Computed values

r²SCAN run on SrIr (space group Cmcm) finished: abs. cross section per particle volume (small sphere in water, 400–700 nm) = 13 μm²/μm³, abs. cross section per particle volume (small sphere in water, 700–1350 nm) = 9.1 μm²/μm³